hexagonal Zr$_4$Al$_3$ (space group P6/mmm), $\mathrm{O_{i}}$ center by PBEsol + defect scattering theory (remark: not checked against measurements) -> direction-averaged residual resistivity per atomic percent in the dilute limit 19.5 μΩ cm per at.%
tetragonal titanium trialuminide (space group I4/mmm), $\mathrm{V_{Al}}$ center, the 2b Al site, D022 structure by LAK + defect scattering theory (remark: not checked against measurements) -> direction-averaged residual resistivity per atomic percent in the dilute limit 14.7 μΩ cm per at.%